Calculated properties

Co2PtNi2Al5 (P4mm), neutral Al vacancy (next to 4 Co and 4 Ni), 40-atom cell; DFT (PBEsol); N(E) within ~0.4 eV of E_F 0.457 states/eV per atom
Ta₂WCN₂ (P3m1, trigonal), neutral N vacancy (next to 3 Ta and 3 W), 24 atoms per supercell; DFT (r2SCAN); N(E) within ~0.4 eV of E_F 0.281 states/eV per atom